First-principles data

ZnEt2 adsorbed on GaN(0001), with NH2 on three in four of the top Ga atoms and NH3 on the rest, adsorbed as the whole molecule, 0.95 per square nanometre
functional: RPBE-D3//r2SCAN+rVV10
remark: not checked against measurements; the slab has an unscreened polarization field
adsorption energy (negative if bound): -0.59 eV

AlH3(NMe3) adsorbed on bare Ru(0001), adsorbed as the whole molecule, 0.99 per square nanometre
functional: rev-vdW-DF2
remark: the same calculation in r2SCAN+rVV10 missed its lab check
adsorption energy (negative if bound): -4.17 eV

MoO$_{2}$Cl$_{2}$ adsorbate on TiN(111) with a mixed O/O-H termination (2:1) that completely fills the next-layer N sites, adsorbed as the whole molecule, 1.08 per square nanometre
functional: r2SCAN+rVV10
remark: not checked against measurements; an idealized termination
adsorption energy (negative if bound): -1.23 eV

adsorbed SiH$_{2}$Br$_{2}$ on Si–Ti-terminated C54-TiSi$_{2}$(131) (lattice constants ordered a < b < c)
functional: RPBE//rev-vdW-DF2
remark: the same calculation in rev-vdW-DF2 missed its lab check; an adsorbate has partly split; some starts fell apart, so it may be short-lived
adsorption energy E$_{ads}$ (negative = bound): -0.79 eV
energy of formation from HBr(g), SiH$_{4}$(g) and H$_{2}$(g): -2.18 eV

acetylacetone (enol) adsorbed on bare β-Ga2O3(010), coverage 0.73 per nm², intact
functional: rev-vdW-DF2//r2SCAN+rVV10
remark: the surface is metastable, as it has a lower form; at best metastable, as a reacted form is lower in r2SCAN+rVV10; a bond of the surface opens
adsorption energy (negative if bound): -1.86 eV

CH$_{3}$OH adsorbed on the Co/Si termination of CoSi$_{2}$(110)
functional: optB88-vdW//rev-vdW-DF2
remark: the same calculation in rev-vdW-DF2 missed its lab check
adsorption energy E$_{ads}$ (negative = bound): -0.72 eV
energy of formation from CH$_{4}$(g), H$_{2}$O(g) and H$_{2}$(g): 0.43 eV

SnCl$_{4}$ adsorbed on silicon (100)-(2×1) terminated with one H per dimer atom, adsorbed as the whole molecule, 0.85 per square nanometre
functional: rev-vdW-DF2//r2SCAN+rVV10
remark: not checked against measurements; at best metastable, as a reacted form is lower in r2SCAN+rVV10
adsorption energy (negative if bound): -0.36 eV

SiH$_{3}$(NiPr$_{2}$) on amorphous Al$_{2}$O$_{3}$ bearing 7.2 nm⁻² F, adsorbed as the whole molecule, 0.90 per square nanometre
functional: ωB97M-V//r2SCAN+rVV10
remark: not checked against measurements; one small patch, and a learned potential made the glass; the surface is metastable, as it has a lower form; a bond of the surface opens
adsorption energy (negative if bound): -1.39 eV

Ni(iPr-amd)2 adsorbed on Al/Ni-terminated NiAl(110) precovered with 7.3 CH3 per nm², 1.64 nm² cell, iPr-amd: N,N'-diisopropylacetamidinate
functional: RPBE//rev-vdW-DF2
remark: the same calculation in rev-vdW-DF2 missed its lab check on clean surfaces
adsorption energy E$_{ads}$ (negative = bound): 0.92 eV

MoCp(CO)2(NO) adsorbed on Mo(321)
functional: RPBE//rev-vdW-DF2
remark: the same calculation in rev-vdW-DF2 missed its lab check
adsorption energy E$_{ads}$ (negative = bound): -3.28 eV
formation energy E$_{f}$ with respect to solid molybdenum and gaseous CH$_{4}$, H$_{2}$O, NH$_{3}$ and H$_{2}$: 9.22 eV

CoCp(CO)2 adsorbed on amorphous SiO2 with 4.1 OH per nm², coverage 0.69 per nm², intact
functional: rev-vdW-DF2//r2SCAN+rVV10
remark: the same calculation in r2SCAN+rVV10 missed its lab check; one small patch, and a learned potential made the glass; the surface is metastable, as it has a lower form
adsorption energy (negative if bound): -0.82 eV

HNMe2 adsorbed on bare β-Si3N4(0001), adsorbed as the whole molecule, 0.67 per square nanometre
functional: r2SCAN+rVV10
remark: not checked against measurements; the surface is metastable, as it has a lower form
adsorption energy (negative if bound): -3.00 eV

ZrCl$_{4}$ adsorbate on a distorted, bare cubic TaN(100) slab, adsorbed as the whole molecule, 0.65 per square nanometre
functional: rev-vdW-DF2
remark: the same calculation in r2SCAN+rVV10 missed its lab check; the thin slab distorts; the surface is metastable, as it has a lower form
adsorption energy (negative if bound): -4.08 eV

AlEt3 adsorbed on a free monolayer of MoS2, with one top S in 16 missing, coverage 0.72 per nm², intact
functional: rev-vdW-DF2//r2SCAN+rVV10
remark: not checked against measurements; counts from the monomer, though the vapour can be largely dimers
adsorption energy (negative if bound): -0.79 eV

Ir(111) with adsorbed COS and no other surface species or termination layer, adsorbed as the whole molecule, 0.98 per square nanometre
functional: r2SCAN+rVV10
remark: this method missed its lab check; at best metastable, as a reacted form is lower in r2SCAN+rVV10
adsorption energy (negative if bound): -0.80 eV

GaMe3 adsorbed on fluorinated wurtzite ZnO(10-10), with 11.9 F per nm², adsorbed as the whole molecule, 0.75 per square nanometre
functional: rev-vdW-DF2//r2SCAN+rVV10
remark: not checked against measurements; partly dissociated, with a bond stretched by over 18%; the surface is metastable, as it has a lower form; at best metastable, as a reacted form is lower in r2SCAN+rVV10; a bond of the surface opens
adsorption energy (negative if bound): -0.94 eV

NEt3 adsorbed on 4H-SiC(0001), with one OH on each top Si atom, adsorbed as the whole molecule, 1.02 per square nanometre
functional: HSE06-D3//r2SCAN+rVV10
remark: not checked against measurements; an idealized termination
adsorption energy (negative if bound): -0.57 eV

cyclo[CH2CH2CH2CH2CH2] adsorbed on Si-terminated ZrSi2(021) (axes c < a < b)
functional: RPBE//rev-vdW-DF2
remark: the same calculation in rev-vdW-DF2 missed its lab check
adsorption energy E$_{ads}$ (negative = bound): 0.25 eV
formation energy w.r.t. CH$_{4}$(g) + H$_{2}$(g): 4.35 eV

AlCl2F adsorbed on Al/Ir-terminated IrAl(110)
functional: optB88-vdW//rev-vdW-DF2
remark: the same calculation in rev-vdW-DF2 missed its lab check
adsorption energy E$_{ads}$ (negative = bound): -2.24 eV
formation energy referenced to solid Al and gas-phase HCl, HF and H$_{2}$: -5.79 eV

MoO2Cl2 adsorbed on chlorinated monoclinic HfO2(-111), with 2.3 terminal Cl and 6.9 bridging Cl per nm², coverage 0.76 per nm², intact
functional: rev-vdW-DF2//r2SCAN+rVV10
remark: not checked against measurements
adsorption energy (negative if bound): -0.38 eV

MeOH adsorbed on Si0.5Ge0.5(100)-(2×1), with one H on each dimer atom, adsorbed as the whole molecule, 0.82 per square nanometre
functional: HSE06-D3//r2SCAN+rVV10
remark: not checked against measurements; one random arrangement of the alloy
adsorption energy (negative if bound): -0.30 eV

Ta(NMe2)5 adsorbed on hydroxylated rutile SnO2(110), with 4.7 terminal OH and 4.7 bridging OH per nm², adsorbed as the whole molecule, 0.78 per square nanometre
functional: rev-vdW-DF2//r2SCAN+rVV10
remark: not checked against measurements; the gap nearly closes, so it's sensitive to the cell and method; depends on the slab's thickness
adsorption energy (negative if bound): -0.87 eV

Hacac adsorbed on Ru/Si-terminated CsCl-type RuSi(110), Hacac: acetylacetone (enol)
functional: r2SCAN+rVV10//rev-vdW-DF2
remark: the same calculation in rev-vdW-DF2 missed its lab check
adsorption energy E$_{ads}$ (negative = bound): -0.94 eV
energy of formation from CH$_{4}$(g), H$_{2}$O(g) and H$_{2}$(g): 5.08 eV

SiH3I adsorbed on Ni/Si-terminated NiSi(010) (axes b < a < c)
functional: RPBE//rev-vdW-DF2
remark: the same calculation in rev-vdW-DF2 missed its lab check; some starts fell apart, so it may be short-lived
adsorption energy E$_{ads}$ (negative = bound): -0.24 eV
energy of formation from SiH$_{4}$(g), HI(g) and H$_{2}$(g): -0.86 eV

SiMe3Cl adsorbed on bare bixbyite In2O3(111), adsorbed as the whole molecule, 0.56 per square nanometre
functional: ωB97M-V//r2SCAN+rVV10
remark: not checked against measurements; at best metastable, as a reacted form is lower in r2SCAN+rVV10
adsorption energy (negative if bound): -1.04 eV

NO adsorbed on the Al/Sc termination of Al$_{3}$Sc(111)
functional: rev-vdW-DF2
remark: this method missed its lab check
adsorption energy E$_{ads}$ (negative = bound): -3.22 eV
energy of formation from NH$_{3}$(g), H$_{2}$O(g) and H$_{2}$(g): 0.99 eV

CH$_{2}$CO on Rh(111)
functional: r2SCAN+rVV10//rev-vdW-DF2
remark: the same calculation in rev-vdW-DF2 missed its lab check; the slab's lower magnetic state isn't used
adsorption energy E$_{ads}$ (negative = bound): -2.08 eV
energy of formation from CH$_{4}$(g), H$_{2}$O(g) and H$_{2}$(g): 2.21 eV

adsorbed Cl atom on the bare (111) surface of copper, adsorbate loading of 1.14 per nm²
functional: rev-vdW-DF2
remark: the same calculation in r2SCAN+rVV10 missed its lab check
adsorption energy (negative if bound): -3.38 eV
adsorption energy relative to ½ Cl$_{2}$: -1.97 eV

HfCl$_{4}$/m-ZrO$_{2}$(-111) (clean surface), adsorbed as the whole molecule, 0.75 per square nanometre
functional: RPBE-D3//r2SCAN+rVV10
remark: not checked against measurements; partly dissociated, with a bond stretched by over 18%
adsorption energy (negative if bound): -2.45 eV

Rh(acac)(CO)2 adsorbed on Al/Rh-terminated RhAl(110), acac: acetylacetonate
functional: r2SCAN+rVV10//rev-vdW-DF2
remark: the same calculation in rev-vdW-DF2 missed its lab check
adsorption energy E$_{ads}$ (negative = bound): -3.21 eV
formation energy referenced to solid Rh and gas-phase CH$_{4}$, H$_{2}$O and H$_{2}$: 7.77 eV

SiHI$_{3}$/NbSi$_{2}$(10-12) (Si-terminated)
functional: r2SCAN+rVV10//rev-vdW-DF2
remark: the same calculation in rev-vdW-DF2 missed its lab check; an adsorbate has partly split; some starts fell apart, so it may be short-lived
adsorption energy E$_{ads}$ (negative = bound): -1.69 eV
energy of formation from HI(g), SiH$_{4}$(g) and H$_{2}$(g): -3.79 eV

H$_{2}$O on the P-dimer-terminated InP(100)-(2×2) surface with one H on each dimer, adsorbed as the whole molecule, 0.72 per square nanometre
functional: rev-vdW-DF2//r2SCAN+rVV10
remark: not checked against measurements
adsorption energy (negative if bound): -0.36 eV